Relaxed structures from a DFT study of these cases:
- H2 adsorbed on a disordered RuO2 layer on Ru(0001), with 3.8 OH per nm² (a model of ruthenium's native oxide), carrying the product of O-H* + RuO4 → O-RuO3(OH)*
- the reaction RuO3(OH)* + H2 → (RuO3(OH)·H2)* (with its H-H bond parted) on a disordered RuO2 layer on Ru(0001), with 3.8 OH per nm² (a model of ruthenium's native oxide), carrying the product of O-H* + RuO4 → O-RuO3(OH)*
- the reaction RuO3(OH)* + H2 → RuHO2(OH)2* on a disordered RuO2 layer on Ru(0001), with 3.8 OH per nm² (a model of ruthenium's native oxide), carrying the product of O-H* + RuO4 → O-RuO3(OH)*

They can include metastable forms and reference structures, such as a clean host or a free molecule. Learned potentials proposed many of the starting structures, and made any amorphous part.

A slab (H8O39Ru92, net moment 1.3 μB), relaxed in r2SCAN+rVV10 with the first 25 atoms held:
139
Lattice="13.485 0 0 -6.7425 11.6784 0 0 0 30" pbc="T T F"
Ru 1.348 0.779 6
Ru 4.045 0.779 6
Ru 6.742 0.779 6
Ru 9.44 0.779 6
Ru 12.136 0.779 6
Ru 0 3.114 6
Ru 2.697 3.114 6
Ru 5.394 3.114 6
Ru 8.091 3.114 6
Ru 10.788 3.114 6
Ru -1.348 5.45 6
Ru 1.348 5.45 6
Ru 4.045 5.45 6
Ru 6.742 5.45 6
Ru 9.44 5.45 6
Ru -2.697 7.786 6
Ru 0 7.786 6
Ru 2.697 7.786 6
Ru 5.394 7.786 6
Ru 8.091 7.786 6
Ru -4.045 10.121 6
Ru -1.348 10.121 6
Ru 1.348 10.121 6
Ru 4.045 10.121 6
Ru 6.742 10.121 6
Ru 8.092 1.534 8.05
Ru 5.395 1.565 8.045
Ru 1.335 3.888 8.019
Ru 6.737 3.888 8.033
Ru 9.424 3.894 8.028
Ru -2.68 6.238 8.03
Ru -0.027 6.241 8.029
Ru 2.728 6.23 8.043
Ru 8.089 6.252 8.041
Ru 1.355 8.563 8.027
Ru 6.742 8.558 8.028
Ru -5.381 10.901 8.038
Ru -2.692 10.911 8.046
Ru -0.001 1.544 8.071
Ru 10.795 1.537 8.065
Ru 2.687 1.576 8.054
Ru -1.363 3.895 8.053
Ru 4.037 3.881 8.067
Ru 5.396 6.219 8.057
Ru -4.044 8.558 8.075
Ru -1.359 8.568 8.056
Ru 4.078 8.588 8.075
Ru 0.001 10.889 8.056
Ru 2.713 10.881 8.078
Ru 5.394 10.92 8.094
Ru 9.455 5.442 10.036
Ru 1.337 5.51 10.013
Ru 6.729 0.733 10.105
Ru 1.356 0.777 10.114
Ru 4.038 0.847 10.102
Ru 8.134 3.041 10.066
Ru 5.525 3.058 10.146
Ru 10.731 3.085 10.054
Ru -0.053 3.193 10.071
Ru 6.775 5.421 10.071
Ru -2.684 7.744 10.15
Ru -0.008 7.798 10.101
Ru 2.77 7.771 10.093
Ru 1.265 10.021 10.127
Ru -3.957 10.119 10.116
Ru -1.293 10.143 10.119
Ru 6.811 10.217 10.092
Ru 12.182 0.833 10.221
Ru 9.44 0.865 10.172
Ru 2.529 3.138 10.165
Ru -1.305 5.428 10.169
Ru 4.083 5.422 10.155
Ru 5.398 7.687 10.165
Ru 8.138 7.773 10.157
Ru 4.218 10.061 10.288
O 2.584 10.763 11.412
O 9.077 2.276 11.745
O -0.675 4.236 11.796
O 9.505 5.063 11.937
O 6.806 5.178 12.031
O 1.151 6.044 11.961
O -3.149 10.021 11.979
O 6.657 0.541 12.077
O 1.206 0.839 12.117
O 3.943 1.197 12.054
O 5.881 2.997 12.091
O 2.069 3.379 12.117
O 5.533 7.443 12.119
O 2.97 7.86 12.053
O 8.307 7.63 12.218
O 4.936 9.933 12.242
O 11.869 1.175 12.255
Ru 3.961 3.19 12.275
O 4.066 5.223 12.337
Ru 6.706 8.928 12.272
Ru 6.357 11.337 12.411
Ru -0.31 7.49 12.62
Ru 1.702 9.283 12.621
Ru -2.201 5.513 12.723
Ru -3.207 8.115 12.672
Ru -0.825 10.498 12.793
Ru -4.041 11.562 12.814
Ru 7.357 2.114 13.005
O -5.636 10.241 13.077
H 9.011 0.299 13.24
Ru 0.785 4.551 13.162
Ru 8.165 5.804 13.212
Ru 2.588 6.381 13.248
Ru 5.681 5.956 13.405
O -1.536 8.688 13.45
O 11.099 3.924 13.807
O -0.574 5.9 13.773
O -3.468 6.522 13.788
O 1.249 7.764 13.786
O 0.687 10.334 13.763
O 8.644 0.876 13.932
Ru 9.61 2.64 13.892
O 8.151 3.885 13.851
Ru 12.088 2.134 13.972
O -2.184 11.277 13.987
O 0.158 3.011 14.059
O 3.766 2.882 14.224
O 12.882 0.318 14.411
O 2.545 0.727 14.435
O 4.197 6.907 14.428
O 7.148 6.731 14.476
O 6.148 1.997 14.595
O 2.105 4.993 14.685
H 6.066 2.982 14.789
H 4.709 4.207 14.763
O 5.612 4.589 14.792
Ru 4.312 1.243 14.926
H 5.548 11.495 14.988
O 10.743 1.911 15.21
H 4.138 6.557 15.328
H 1.579 5.424 15.375
O 4.365 1.07 16.574
H 5.628 0.402 22.113
H 5.509 1.123 22.238

A slab (H6O39Ru92, net moment 0.9 μB), relaxed in r2SCAN+rVV10 with the first 25 atoms held:
137
Lattice="13.485 0 0 -6.7425 11.6784 0 0 0 30" pbc="T T F"
Ru 1.348 0.779 6
Ru 4.045 0.779 6
Ru 6.742 0.779 6
Ru 9.44 0.779 6
Ru 12.136 0.779 6
Ru 0 3.114 6
Ru 2.697 3.114 6
Ru 5.394 3.114 6
Ru 8.091 3.114 6
Ru 10.788 3.114 6
Ru -1.348 5.45 6
Ru 1.348 5.45 6
Ru 4.045 5.45 6
Ru 6.742 5.45 6
Ru 9.44 5.45 6
Ru -2.697 7.786 6
Ru 0 7.786 6
Ru 2.697 7.786 6
Ru 5.394 7.786 6
Ru 8.091 7.786 6
Ru -4.045 10.121 6
Ru -1.348 10.121 6
Ru 1.348 10.121 6
Ru 4.045 10.121 6
Ru 6.742 10.121 6
Ru 5.395 1.565 8.045
Ru 1.335 3.888 8.019
Ru 6.737 3.888 8.033
Ru 9.424 3.894 8.028
Ru -2.679 6.237 8.031
Ru -0.026 6.241 8.03
Ru 2.728 6.23 8.043
Ru 8.089 6.251 8.041
Ru 1.355 8.563 8.026
Ru 6.742 8.558 8.028
Ru -5.382 10.901 8.038
Ru -2.692 10.911 8.046
Ru -0.001 1.544 8.071
Ru 8.092 1.534 8.05
Ru 10.795 1.537 8.065
Ru 2.687 1.576 8.054
Ru -1.363 3.896 8.053
Ru 4.037 3.881 8.067
Ru 5.396 6.219 8.057
Ru -4.044 8.558 8.074
Ru -1.359 8.568 8.056
Ru 4.077 8.588 8.075
Ru 0.001 10.889 8.055
Ru 2.713 10.881 8.078
Ru 5.394 10.921 8.094
Ru 9.454 5.442 10.036
Ru 1.337 5.51 10.013
Ru 6.729 0.733 10.105
Ru 1.356 0.777 10.114
Ru 4.038 0.846 10.102
Ru 8.134 3.041 10.066
Ru 5.525 3.058 10.146
Ru 10.731 3.085 10.055
Ru -0.053 3.192 10.071
Ru 6.775 5.421 10.071
Ru -2.685 7.745 10.149
Ru -0.01 7.798 10.102
Ru 2.77 7.77 10.094
Ru 1.264 10.021 10.127
Ru -3.958 10.119 10.115
Ru -1.293 10.143 10.119
Ru 6.811 10.217 10.092
Ru 12.183 0.833 10.221
Ru 9.441 0.865 10.172
Ru 2.529 3.138 10.165
Ru -1.305 5.428 10.171
Ru 4.083 5.422 10.155
Ru 5.398 7.686 10.165
Ru 8.138 7.772 10.157
Ru 4.218 10.06 10.287
O 2.585 10.765 11.409
O 9.081 2.276 11.745
O -0.674 4.234 11.797
O 9.503 5.061 11.936
O 6.806 5.177 12.031
O 1.154 6.041 11.961
O -3.153 10.016 11.978
O 6.657 0.543 12.077
O 1.207 0.837 12.117
O 3.944 1.195 12.055
O 5.882 2.997 12.091
O 2.07 3.376 12.118
O 5.533 7.442 12.119
O 2.97 7.857 12.054
O 8.308 7.631 12.218
O 4.936 9.933 12.241
O 11.869 1.175 12.255
Ru 3.962 3.189 12.276
O 4.066 5.221 12.338
Ru 6.706 8.927 12.271
Ru 6.356 11.336 12.411
Ru -0.304 7.486 12.615
Ru 1.705 9.283 12.617
Ru -2.2 5.51 12.721
Ru -3.206 8.113 12.673
Ru -0.817 10.5 12.796
Ru -4.04 11.56 12.813
Ru 7.359 2.113 13.004
O -5.637 10.24 13.078
H 9.015 0.298 13.239
Ru 0.785 4.549 13.163
Ru 8.165 5.803 13.212
Ru 2.59 6.379 13.248
Ru 5.681 5.955 13.406
O -1.532 8.689 13.44
O 11.1 3.924 13.808
O -0.574 5.899 13.77
O -3.467 6.519 13.787
O 1.252 7.765 13.784
O 0.695 10.337 13.762
O 8.647 0.876 13.929
Ru 9.611 2.64 13.893
O 8.153 3.886 13.852
Ru 12.088 2.133 13.974
O -2.18 11.274 13.986
O 0.158 3.009 14.06
O 3.768 2.881 14.223
O 12.88 0.316 14.412
O 2.548 0.725 14.434
O 4.198 6.906 14.43
O 7.149 6.731 14.476
O 6.149 1.996 14.594
O 2.105 4.991 14.686
H 6.067 2.981 14.787
H 4.71 4.206 14.764
O 5.613 4.588 14.792
Ru 4.314 1.241 14.925
H 5.545 11.493 14.987
O 10.743 1.911 15.211
H 4.138 6.557 15.329
H 1.579 5.423 15.376
O 4.368 1.067 16.572

A slab (H6O39Ru92, net moment 0.6 μB), relaxed in r2SCAN+rVV10 with the first 25 atoms held:
137
Lattice="13.485 0 0 -6.7425 11.6784 0 0 0 30" pbc="T T F"
Ru 1.348 0.779 6
Ru 4.045 0.779 6
Ru 6.742 0.779 6
Ru 9.44 0.779 6
Ru 12.136 0.779 6
Ru 0 3.114 6
Ru 2.697 3.114 6
Ru 5.394 3.114 6
Ru 8.091 3.114 6
Ru 10.788 3.114 6
Ru -1.348 5.45 6
Ru 1.348 5.45 6
Ru 4.045 5.45 6
Ru 6.742 5.45 6
Ru 9.44 5.45 6
Ru -2.697 7.786 6
Ru 0 7.786 6
Ru 2.697 7.786 6
Ru 5.394 7.786 6
Ru 8.091 7.786 6
Ru -4.045 10.121 6
Ru -1.348 10.121 6
Ru 1.348 10.121 6
Ru 4.045 10.121 6
Ru 6.742 10.121 6
Ru 5.394 1.564 8.044
Ru 1.335 3.889 8.017
Ru 6.739 3.887 8.032
Ru 9.424 3.892 8.028
Ru -2.678 6.238 8.029
Ru -0.026 6.242 8.029
Ru 2.729 6.233 8.044
Ru 8.089 6.252 8.039
Ru 1.356 8.564 8.028
Ru 6.742 8.558 8.028
Ru -5.383 10.901 8.037
Ru -2.692 10.912 8.047
Ru -0.001 1.544 8.07
Ru 8.093 1.535 8.053
Ru 10.794 1.537 8.065
Ru 2.687 1.575 8.054
Ru -1.363 3.896 8.052
Ru 4.037 3.882 8.066
Ru 5.396 6.221 8.058
Ru -4.044 8.559 8.073
Ru -1.359 8.57 8.056
Ru 4.078 8.588 8.077
Ru 0 10.89 8.057
Ru 2.713 10.882 8.079
Ru 5.394 10.92 8.095
Ru 9.456 5.443 10.031
Ru 1.338 5.51 10.011
Ru 6.728 0.735 10.107
Ru 1.354 0.777 10.113
Ru 4.037 0.849 10.104
Ru 8.134 3.041 10.072
Ru 5.521 3.063 10.139
Ru 10.732 3.085 10.054
Ru -0.051 3.192 10.069
Ru 6.778 5.424 10.068
Ru -2.684 7.746 10.147
Ru -0.01 7.8 10.104
Ru 2.772 7.77 10.099
Ru 1.263 10.022 10.129
Ru -3.96 10.119 10.113
Ru -1.295 10.145 10.123
Ru 6.81 10.215 10.093
Ru 12.183 0.834 10.22
Ru 9.44 0.865 10.176
Ru 2.533 3.143 10.161
Ru -1.305 5.429 10.168
Ru 4.084 5.421 10.154
Ru 5.397 7.686 10.171
Ru 8.138 7.774 10.154
Ru 4.216 10.059 10.288
O 2.587 10.765 11.407
O 9.079 2.273 11.759
O -0.677 4.232 11.792
O 9.511 5.067 11.931
O 6.823 5.19 12.024
O 1.154 6.038 11.959
O -3.157 10.019 11.975
O 6.662 0.559 12.084
O 1.201 0.835 12.114
O 3.942 1.199 12.057
O 5.882 3.014 12.081
O 2.067 3.38 12.111
O 5.522 7.431 12.13
O 2.982 7.841 12.061
O 8.314 7.64 12.218
O 4.929 9.928 12.245
O 11.867 1.172 12.252
Ru 3.961 3.196 12.297
O 4.076 5.211 12.342
Ru 6.698 8.921 12.277
Ru 6.351 11.331 12.409
Ru -0.294 7.488 12.616
Ru 1.718 9.271 12.614
Ru -2.194 5.513 12.72
Ru -3.195 8.12 12.672
Ru -0.803 10.518 12.804
Ru -4.043 11.561 12.808
Ru 7.346 2.135 13.013
O -5.642 10.237 13.074
Ru 0.781 4.547 13.16
Ru 8.184 5.818 13.2
Ru 2.596 6.359 13.25
H 8.955 0.286 13.316
Ru 5.706 5.955 13.405
O -1.52 8.7 13.431
O 11.099 3.923 13.803
O -0.572 5.9 13.772
O -3.456 6.528 13.788
O 1.264 7.756 13.785
O 0.716 10.335 13.758
Ru 9.608 2.641 13.894
O 8.163 3.907 13.862
O 8.603 0.9 13.982
Ru 12.084 2.13 13.968
O -2.166 11.29 13.99
O 0.155 3.005 14.052
O 3.743 2.884 14.196
O 12.873 0.313 14.41
O 2.542 0.716 14.429
O 7.165 6.728 14.495
O 4.201 6.811 14.473
O 6.088 2.068 14.554
H 5.905 3.082 14.684
O 2.078 4.989 14.691
O 5.725 4.573 14.834
Ru 4.305 1.267 14.917
H 5.537 11.491 14.985
O 10.741 1.909 15.211
H 4.118 6.289 15.285
H 6.46 4.833 15.409
H 1.543 5.438 15.364
O 4.349 1.119 16.568
